First-principles data

[r2SCAN] Sr3Ag7Zn2 [R-3m]: reflectivity at 450 nm = 73 %, reflectivity at 550 nm = 77 %, reflectivity at 633 nm = 77 %, reflectivity at 650 nm = 78 %
[r2SCAN] Ru₄ZnAl₅ [P4/mmm]: reflectivity at 450 nm = 40 %, reflectivity at 550 nm = 43 %, reflectivity at 633 nm = 44 %, reflectivity at 650 nm = 43 %
[r2SCAN] Ti3Ru2Ag [P4/mmm]: reflectivity at 450 nm = 53 %, reflectivity at 550 nm = 52 %, reflectivity at 633 nm = 55 %, reflectivity at 650 nm = 55 %
[r2SCAN] Ba₂Sr [Immm]: reflectivity at 450 nm = 46 %, reflectivity at 550 nm = 55 %, reflectivity at 633 nm = 58 %, reflectivity at 650 nm = 57 %
[r2SCAN+U] AgCu₃Co₄O₁₂ [Im3̄]: reflectivity at 450 nm = 40 %, reflectivity at 550 nm = 36 %, reflectivity at 633 nm = 31 %, reflectivity at 650 nm = 31 %
[r2SCAN] Y₆Si₂AsS₃ [C2/m]: reflectivity at 450 nm = 31 %, reflectivity at 550 nm = 33 %, reflectivity at 633 nm = 35 %, reflectivity at 650 nm = 35 %
[r2SCAN] CaZn₄Ge₂ [P2/m]: reflectivity at 450 nm = 62 %, reflectivity at 550 nm = 59 %, reflectivity at 633 nm = 54 %, reflectivity at 650 nm = 53 %
[r2SCAN] BaCaAgZn [F4̄3m]: reflectivity at 450 nm = 49 %, reflectivity at 550 nm = 43 %, reflectivity at 633 nm = 47 %, reflectivity at 650 nm = 48 %